DFT results

Q: What does HSE06 hybrid DFT give for C36H16N4O2 in P-1, No. 2?
A: The theoretical energy gap is 1.16 eV.

Q: What does r2SCAN meta-GGA give for Fe7Pt6 in R-3m, No. 166?
A: The theoretical energy gap is 0.00 eV.

Task: estimate the r2SCAN meta-GGA result for ZrNiRhZn in I-4m2, No. 119.
Answer: theoretical energy gap 0.00 eV

Q: What does HSE06 hybrid DFT give for C24H20O4PRe in I-4?
A: The theoretical energy gap is 4.90 eV.

Q: What does HSE06 hybrid DFT give for Rb2ThMo3O12 in C2/c, No. 15?
A: The theoretical energy gap is 5.04 eV.

Q: What does r2SCAN+rVV10 give for C12H9Cl4NO2 in P-1, No. 2?
A: The theoretical energy gap is 2.74 eV.

Task: estimate the HSE06 hybrid DFT result for CrF5 in C2/c.
Answer: theoretical energy gap 2.42 eV

Q: What does HSE06 hybrid DFT give for CaSnIrO6 in P-31c, No. 163?
A: The theoretical energy gap is 1.83 eV.